DFT results

Calculations on Na2ThBr6 [P-31m, #162] with BEEF-vdW yield a calculated E_gap of 3.80 eV.